Crystal	System	Method	Remark	Result
monoclinic As<sub>2</sub>Te<sub>3</sub>(001) with a tetragonal SnO(001) overlayer	-	r²SCAN+rVV10	-	work of separation W<sub>sep</sub> 0.33 J m-2; shortest interfacial contact distance 3.22 Å; interface dipole Δ -0.28 eV
PdGe on ZnO(10-10)	-	r2SCAN meta-GGA	-	interfacial energy σ 1.37 J m-2
TaMoN/InP(001) metal-semiconductor junction	-	r2SCAN meta-GGA	-	interfacial energy σ 0.63 J m-2
Cmcm ZrSi2(021) on Cmcm InVO4(001)	-	r²SCAN+rVV10	this method failed a lab check: work of separation	work of separation W<sub>sep</sub> 1.59 J m-2
Si<sub>0.6</sub>La<sub>0.4</sub>O<sub>1.8</sub> in contact with InGaAs<sub>2</sub>	-	r²SCAN with hybrid band edges	a learned potential made the glass; this method failed its lab check	conduction band offset (CBO, Si<sub>0.6</sub>La<sub>0.4</sub>O<sub>1.8</sub> minus InGaAs<sub>2</sub>) 3.786 eV; valence band offset (VBO, barrier for holes from InGaAs<sub>2</sub> into Si<sub>0.6</sub>La<sub>0.4</sub>O<sub>1.8</sub>) 3.048 eV
rock-salt PaN(110)/cubic CrN(100)	-	r²SCAN+rVV10 with HSE06 band edges	this method failed a lab check: a barrier's change between two metals on one substrate	φ<sub>Bn</sub> 0.44 eV; φ<sub>Bp</sub> 1.18 eV
tetragonal CaMoO<sub>4</sub>(001) covered by rock-salt TmN(100)	-	r²SCAN+rVV10 with HSE06 band edges	4f levels left out	barrier height for holes going from TmN to CaMoO<sub>4</sub> 4.22 eV; barrier height for electrons going from CaMoO<sub>4</sub> to TmN 0.34 eV
TiSb2 on CdS(0001)	-	r²SCAN with HSE06 band edges	this method failed its lab check	φ<sub>Bn</sub> -0.05 eV; φ<sub>Bp</sub> 2.21 eV
orthorhombic Ba<sub>3</sub>P<sub>4</sub>(100) with a monoclinic Sr<sub>2</sub>Ru<sub>3</sub>O<sub>10</sub>(110) overlayer	-	r²SCAN+rVV10	-	shortest interfacial contact distance 1.52 Å
Cmcm HfGe2(010) on F-43m BN(110)	-	r²SCAN+rVV10	this method failed a lab check: work of separation	work of separation W<sub>sep</sub> 2.09 J m-2
B_Si at the TiN(111)/Si(111) interface	1.95 x 10^14 cm^-2	r2SCAN meta-GGA	a lone dopant may differ; an idealized interface; this method failed its lab check	E(Si site, interior of Si) − E(main interface site) 1.97 eV; energy at the substitutional site in the sixth Si atomic layer relative to the main interface site 1.52 eV; substitutional impurity energy in the third atomic plane of silicon, referenced to the principal interface site 0.79 eV; energy at the substitutional site in the second Si atomic layer relative to the main interface site 0.00 eV; relative energy when substituting for Si in the first Si atomic layer (main interface site = 0) 0.31 eV
tetragonal Ba<sub>3</sub>In<sub>2</sub>O<sub>6</sub>(001) covered by cubic ZnGa<sub>2</sub>O<sub>4</sub>(100)	-	r²SCAN+rVV10 with HSE06 band edges	-	barrier height for holes going from ZnGa<sub>2</sub>O<sub>4</sub> to Ba<sub>3</sub>In<sub>2</sub>O<sub>6</sub> -2.93 eV; barrier height for electrons going from Ba<sub>3</sub>In<sub>2</sub>O<sub>6</sub> to ZnGa<sub>2</sub>O<sub>4</sub> -0.63 eV
NiAl(110) on LiCl(110)	-	r²SCAN+rVV10 with HSE06 band edges	-	φ<sub>Bn</sub> 3.90 eV
N substituting for Ge or Si at the interface of Ge grown on Si<sub>0.25</sub>Ge<sub>0.75</sub>(001)	1.59 x 10^14 cm^-2	r2SCAN meta-GGA	another sort of site lies lower; the alloy is an ordered stand-in	substitutional impurity energy on the germanium site in the second atomic plane of Si<sub>0.25</sub>Ge<sub>0.75</sub>, referenced to the principal interface site 0.02 eV; substitutional impurity energy on the silicon site in the second atomic plane of Si<sub>0.25</sub>Ge<sub>0.75</sub>, referenced to the principal interface site 0.02 eV; energy difference ΔE for Ge-site substitution in the first Si<sub>0.25</sub>Ge<sub>0.75</sub> atomic layer, measured from the main interface site 0.00 eV; E(Ge site, interior of Ge) − E(main interface site) 0.17 eV
columbite MgNb<sub>2</sub>O<sub>6</sub>(100) with a hexagonal WC(11-20) overlayer	-	r²SCAN+rVV10	this method failed a lab check: work of separation	work of separation W<sub>sep</sub> 1.89 J m-2
HfSiO<sub>4</sub> covered by crystalline NbTa, interfacial oxygen 4.5 nm⁻²	-	r²SCAN with HSE06 band edges	a learned potential made the glass; doubtful	φ<sub>Bp</sub> 4.402 eV